Computed values

Pt3LaB (P4mm, no. 99) was studied in r²SCAN, where its net moment equals 0.00 μB per atom.
Ni3SrLi3N3 (Pmm2, no. 25) was studied in r²SCAN+rVV10, where its net moment equals 0.00 μB per atom.
Ca4Cd3 (I4/mmm) was studied in r²SCAN, where its net moment equals 0.00 μB per atom.
GaRhV6 (Pm-3, no. 200) was studied in r²SCAN, where its net moment equals 0.00 μB per atom.
ThAl2YbO6 (Pmn21, no. 31) was studied in r²SCAN, where its net moment equals 0.00 μB per atom.
NaICl4 (sodium tetrachloroiodate) (I4/mcm, no. 140) was studied in r²SCAN+rVV10, where its net moment equals 0.00 μB per atom.
Within r²SCAN, PbAgSeI (P3m1, no. 156) is found to have a net moment of 0.00 μB per atom.
Ir2Ba3H12 (P-3m1, no. 164) was studied in r²SCAN, where its net moment equals 0.00 μB per atom.
Within r²SCAN+rVV10, Sn2LuLiSe4 (Cmmm, no. 65) is found to have a net moment of 0.00 μB per atom.
LiAlC2N4 (C2/c, no. 15) was studied in r²SCAN, where its net moment equals 0.00 μB per atom.
Within r²SCAN+rVV10, NaIn2GaF6 (Fm-3m) is found to have a net moment of 0.00 μB per atom.
InCuSi2As4 (I-4, no. 82) was studied in r²SCAN, where its net moment equals 0.00 μB per atom.
Within r²SCAN+rVV10, PbI2 (P42/nmc) is found to have a net moment of 0.00 μB per atom.
Within PBE, CoMgSi2 (Cmcm, no. 63) is found to have a net moment of 0.00 μB per atom.
Within r²SCAN, Al3Pt5 (Pbam, no. 55) is found to have a net moment of 0.00 μB per atom.
Li3Sc(BO3)2 (P1) was studied in r²SCAN, where its net moment equals 0.00 μB per atom.
SrTe2O6 (P3, no. 143) was studied in r²SCAN, where its net moment equals 0.00 μB per atom.
SnCdF6 (R-3, no. 148) was studied in r²SCAN, where its net moment equals 0.00 μB per atom.
Within HSE06, CdLi2SiTe4 (P-42m, no. 111) is found to have a net moment of 0.00 μB per atom.
Within r²SCAN, Li5As2 (R-3m, no. 166) is found to have a net moment of 0.00 μB per atom.
Within r²SCAN, BaRe2O8 (C2/m) is found to have a net moment of 0.00 μB per atom.
TiSe (I41md) was studied in r²SCAN, where its net moment equals 0.00 μB per atom.
Within r²SCAN, YC2 (yttrium dicarbide) (C2/m, no. 12) is found to have a net moment of 0.00 μB per atom.
Within optB86b-vdW, ThLuO3Cl (P4/nmm, no. 129) is found to have a net moment of 0.00 μB per atom.
Within r²SCAN+rVV10, Au2LaNaSb2 (P-6m2, no. 187) is found to have a net moment of 0.00 μB per atom.
Within r²SCAN+rVV10, Zr5LiTe4 (I-4, no. 82) is found to have a net moment of 0.00 μB per atom.
Within r²SCAN, Ni6MoHf (P-6m2, no. 187) is found to have a net moment of 0.00 μB per atom.
MgAgAs-type PtLuSb was studied in r²SCAN+rVV10, where its net moment equals 0.00 μB per atom.
Within r²SCAN, VIn2O5 (Pnma, no. 62) (remark: the magnetic order is undecided) is found to have a net moment of 0.12 μB per atom.
Within r²SCAN+rVV10, CsKO (F-43m) is found to have a net moment of 0.00 μB per atom.
Al3GaAu2 (Pn-3m, no. 224) was studied in r²SCAN, where its net moment equals 0.00 μB per atom.
PbRb2Br6 (I4/m, no. 87) was studied in r²SCAN+rVV10, where its net moment equals 0.00 μB per atom.